First-principles data

At the HSE06 hybrid DFT level, MgLa3N (Pmmm) shows a bulk modulus B of 42 GPa.